Computed values

formula, space group, system, theory, D(E) averaged from about 0.4 eV below to about 0.4 eV above EF [states/eV per atom]
Hf3Ru2Ta, #123, "neutral vacancy on the Hf sublattice (V_Hf) (8-fold site), calculated in a cell of 24 atoms", r2SCAN meta-GGA, 0.705
Al3FeSi2Ti3, #189, -, r2SCAN meta-GGA, 0.693